First-principles data

1. trigonal CsCdGaCl6 (space group P312, trigonal), on the lattice of CsPbGaCl6: r²SCAN static dielectric constant 8.6
2. rhombohedral FrKBr2 (space group R-3m, rhombohedral): r²SCAN static dielectric constant 5.3